Calculated properties

crystal	method	result
ZnO, doped with 10^16.65 cm⁻³ Li, grown at 1300 °C with anion share 1	r2SCAN	Fermi level at 300 K 0.194 eV; acceptor level 0.234 eV; log10 of the solubility per cm³ 21.21; supersaturation -2.09 eV
GeO2, doped with 10^18.3 cm⁻³ Ga, grown at 700 °C with anion share 0.9	r2SCAN	Fermi level at 300 K 0.105 eV; acceptor level 0.112 eV; supersaturation -0.438 eV
GaN grown at 750 °C (anion share 1) with Mg at a doping level of 10^15.5 cm⁻³	r2SCAN	Fermi level at 300 K 0.273 eV